Computed values

At the rev-vdW-DF2 level, the band of the rock of CH3 bonded to Si (mixed with the antisymmetric Si-C stretch of CH3 bonded to Si; the 2nd highest in wavenumber of 3 such; 2 modes per cell) at the reacting site after the step Si-H* + SiMe3(NMe2) → Si-SiMe3* + HNMe2 on H/Si0.5Ge0.5(100)-(2×1) with two H per dimer (one on each atom) (in-plane cell area of 1.2 nm²) (remark: one random arrangement of the alloy; the product may have lower forms) shows an intensity-weighted band centre (harmonic) of 729 cm-1. At the r2SCAN+rVV10//rev-vdW-DF2 level, *Al(CH3)ClI → *Al(CH3)Cl + *I on theta-CuAl2(001) (Al-terminated) (remark: the same calculation in rev-vdW-DF2 missed its lab check) shows an Ea from the adsorbed reactant of 0.21 eV and a TS energy vs. gas-phase reactant of -1.58 eV. At the transition-state theory on rev-vdW-DF2//r2SCAN+rVV10 level, the reaction O-H* + MoO2Cl2 → O-MoO2Cl* + HCl at a full inhibitor layer of benzenethiol (bound by PhSH + OH* → C6H5S* + H2O; 2.7 per nm²), less one molecule per cell, on amorphous Al2O3 with 7.2 OH per 100 Å² of surface (1.11 nm² supercell, gas pressure 10 Pa) (remark: not checked against measurements; one patch of a glass that a learned potential made; the slab has a lower form; with estimated vibrations) shows a common logarithm of the forward reaction rate coefficient (per second, from the adsorbed state) at 400 °C of 3.2. At the r2SCAN level, an ordered alloy formed by replacing 1 out of every 8 Al atoms with C in AlN in P6_3mc (hexagonal wurtzite, P3m1-symmetric Al7CN8 cell with no net charge, shear deformation in the (10-10)[-12-10] system, otherwise stress-free) (remark: run without spin, though a magnetic state lies lower at the highest stress) shows an interatomic distance of the most elongated Al-N neighbor pair at 17.5% applied shear strain of 2.146 Å, an interatomic distance of the most elongated Al-N neighbor pair at 19.2% applied shear strain of 2.219 Å, an interatomic distance of the most elongated Al-N neighbor pair at 21% applied shear strain of 2.324 Å, an interatomic distance of the most elongated Al-N neighbor pair at 22.8% applied shear strain of 2.431 Å and an interatomic distance of the most elongated Al-N neighbor pair at 24.5% applied shear strain of 2.546 Å. At the r2SCAN+rVV10 level, the etch step *CuBr + *Br → CuBr2(g) (the Cu is an adatom, and takes Br from the terrace) on Cu(111) with a terrace Br coverage of 4.6 nm⁻² (surface area of 0.88 nm² per cell) (remark: not checked against measurements; the open-shell product is less sure) shows a reaction energy including product desorption of 3.05 eV, a product desorption energy of 3.41 eV and a product desorption energy from the most stable adsorption geometry found of 3.58 eV. At the scalar-relativistic r2SCAN level, an isolated pair of neutral Nb and Ag atoms (lowest electronic state found, the interaction energy over the bare nuclei's repulsion) (remark: not checked against measurements) shows a Coulomb screening function at an internuclear distance of 1.3 Å of 0.00248, a Coulomb screening function at an internuclear distance of 1.4 Å of 0.00174, a Coulomb screening function at an internuclear distance of 1.5 Å of 0.00120, a Coulomb screening function at an internuclear distance of 1.6 Å of 0.000823, a Coulomb screening function at an internuclear distance of 1.8 Å of 0.000352 and a Coulomb screening function at an internuclear distance of 2 Å of 0.000101. At the r2SCAN level, cubic NTi in Fm-3m (under [111] uniaxial tensile stress) (remark: past the first instability in r2SCAN) shows an E_strain at tensile strain ε = 47.5% of 1999.4 meV/atom. At the ωB97M-V//ωB97X-D3(BJ) level, gas-phase Rh–F bond cleavage in RhF⁻ yielding Rh⁻ + F (remark: not checked against measurements; unsure, as CCSD(T) disagrees; a ground state's spin is unsure; an atom's spin-orbit lowering may be too small) shows a ΔE_diss(0 K) of 4.31 eV. At the HSE06 on r2SCAN geometries level, an In atom (bonded to 6 O; 3.98 Å from the defect) at an O vacancy holding two H (charge 0; as two H on metals; the missing O was bonded to 1 In and 2 Ga; nearest metals Ga at 1.9 Å, Ga at 2.0 Å, In at 2.2 Å, In at 3.5 Å and Ga at 3.7 Å) in amorphous In-Ga-O with In:Ga = 1:1 (remark: such values missed their lab check, which had only other elements; a learned potential made the glass) shows a ¹¹⁵In quadrupole coupling C_Q (eQV_zz/h) of -232 MHz. According to optB88-vdW//rev-vdW-DF2, the reaction SiH3SiH2SiH2* → SiH3SiH2* + SiH2* on Si-terminated NiSi2(111) (remark: not checked against measurements) has a ΔE_rxn (species adsorbed separately) of -0.16 eV. At the r2SCAN level, diffusion of interstitial bromine in cubic Ir in Fm-3m (highest saddle point for 3D diffusion, Br coordinated by 6 Ir, host Ir displaced from lattice sites) (remark: rough, from a coarse k-mesh) shows a relaxation volume of 30.5 Å3. At the HSE06-D3(BJ)//r2SCAN+rVV10 level, the etch step (*Si)GeHF2 + HF(g) + H2O(g) → *SiH + GeHF3(g) + H2O(g) (HF breaking the last Ge-Si back bond, with H2O as the proton's relay) on Si(111):H (1 H per top Si) (simulation cell of 1.15 nm²) (remark: its k-points omit Γ, so the gap may be too wide) shows a vacuum-referenced energy of the slab's lowest unoccupied state after reaction and desorption of any volatile product of -3.42 eV.